Simulation summary

## bilayer of α-In2Se3 (fourfold side up) on α-In2Se3 (fourfold side down) midway between AbBcA BaCcB and AbBcA CbAaC stacking, bottom-up stacking notation, uppercase anions, clamped-ion calculation in an external out-of-plane field D/ε0 (up is positive)
rev-vdW-DF2 results
remark: not checked against measurements
energy relative to AbBcA BaCcB stacking at 2 V/nm: 24.27 meV per unit cell